1. trigonal BiSbI<sub>6</sub> (P312, trigonal): LDA CBM effective mass 0.32 m_0
2. cubic ordered Ba<sub>0.5</sub>Sr<sub>0.5</sub>Zr<sub>0.5</sub>Ti<sub>0.5</sub>O<sub>3</sub> (F-43m, cubic): PBE+U CBM effective mass 0.67 m_0
3. cubic ordered Ni<sub>2</sub>Si<sub>0.5</sub>Ge<sub>0.5</sub>O<sub>4</sub> (F-43m, cubic): r²SCAN CBM effective mass 1.03 m_0
4. Na5Li3O4 (P-43m): PBEsol+D3(BJ) CBM effective mass 0.42 m_0